GGA-PBE run on tungsten telluride, two-dimensional crystal finished: ionization potential (IP) = 4.69 eV
r²SCAN run on Sb2Se2Te, sheet, +2.25% uniaxial strain in its plane, at right angles to a shortest lattice vector finished: ionization potential (IP) = 5.67 eV
revPBE run on MoSeTe, two-dimensional crystal finished: ionization potential (IP) = 4.92 eV
optB88-vdW run on Bi5SbSe9, sheet finished: ionization potential (IP) = 6.00 eV
revPBE+D3 run on aluminium nitride, two-dimensional crystal finished: ionization potential (IP) = 5.24 eV
HSE06@PBE run on BiSbTe3, two-dimensional crystal finished: ionization potential (IP) = 5.42 eV
LDA run on CdSiCl6, sheet finished: ionization potential (IP) = 7.76 eV
PBE+D3(BJ) run on ordered Cd0.5Hg0.5Br2, two-dimensional crystal finished: ionization potential (IP) = 7.07 eV
PBE0@PBE run on ordered In0.5Ga0.5Te, two-dimensional crystal (remark: doubtful) finished: ionization potential (IP) = 6.12 eV
GGA-PBE run on ordered WSe0.5Te1.5, two-dimensional crystal, in-plane uniaxial ε = +3%, ⊥ shortest lattice translation (remark: doubtful) finished: ionization potential (IP) = 4.68 eV
r²SCAN run on CaH2O2, sheet, -3% biaxial strain in its plane finished: ionization potential (IP) = 5.16 eV
GGA-PBE run on GeSSe, two-dimensional crystal finished: ionization potential (IP) = 5.78 eV
HSE run on SnGeBi4Te8, two-dimensional crystal, +1% uniaxial strain along the shortest lattice vector finished: ionization potential (IP) = 5.20 eV
HSEsol run on NiIBr, two-dimensional crystal, biaxial strain ε∥ = +1% (remark: doubtful) finished: ionization potential (IP) = 6.10 eV
LDA run on BiAsSe2Te, two-dimensional crystal, biaxial strain ε∥ = +1% (remark: doubtful) finished: ionization potential (IP) = 6.16 eV
LDA run on ordered Hf0.5Zr0.5Se2, two-dimensional crystal, +3% uniaxial strain along the shortest lattice vector finished: ionization potential (IP) = 5.62 eV
GGA-PBE run on ordered W0.5Mo0.5S2, two-dimensional crystal finished: ionization potential (IP) = 5.64 eV
GGA-PBEsol run on platinum(IV) sulfide, two-dimensional crystal, same cell size and shape as PtSe2 finished: ionization potential (IP) = 6.22 eV
GGA-PBE run on CdBr2, sheet, +0.75% biaxial strain in its plane finished: ionization potential (IP) = 7.33 eV
WC run on Re2MoS5Se, two-dimensional crystal (remark: doubtful) finished: ionization potential (IP) = 4.77 eV
HSE06@PBE run on InGaSSe, sheet, -1% biaxial strain in its plane finished: ionization potential (IP) = 6.25 eV
GGA-PBE run on molybdenum(IV) telluride, two-dimensional crystal, biaxial strain ε∥ = +1.5% finished: ionization potential (IP) = 4.94 eV
GGA-PBEsol run on AuCuO4Br2, two-dimensional crystal finished: ionization potential (IP) = 6.32 eV
GGA-PBE run on HfTiS4, sheet finished: ionization potential (IP) = 6.13 eV
HSE06@PBE run on tin(IV) sulfide, two-dimensional crystal finished: ionization potential (IP) = 7.31 eV
GGA-PBEsol run on ordered Sn0.5Ge0.5Te, two-dimensional crystal (remark: doubtful) finished: ionization potential (IP) = 3.96 eV
rev-vdW-DF2 run on WMoSe3Te, sheet, -0.75% uniaxial strain along a shortest lattice vector (remark: doubtful) finished: ionization potential (IP) = 5.49 eV
GGA-PBE run on BiSb3Se2Te4, two-dimensional crystal, in-plane uniaxial ε = -0.8%, ⊥ shortest lattice translation finished: ionization potential (IP) = 4.93 eV
rSCAN run on MnBi2Te4, two-dimensional crystal finished: ionization potential (IP) = 4.99 eV
LDA run on HfSn2S6, two-dimensional crystal finished: ionization potential (IP) = 6.72 eV
HSE06@PBE run on MoSSe, sheet (remark: doubtful) finished: ionization potential (IP) = 6.19 eV
HSE run on GeBiSbTe4, two-dimensional crystal, in-plane uniaxial ε = -2%, ⊥ shortest lattice translation (remark: doubtful) finished: ionization potential (IP) = 5.38 eV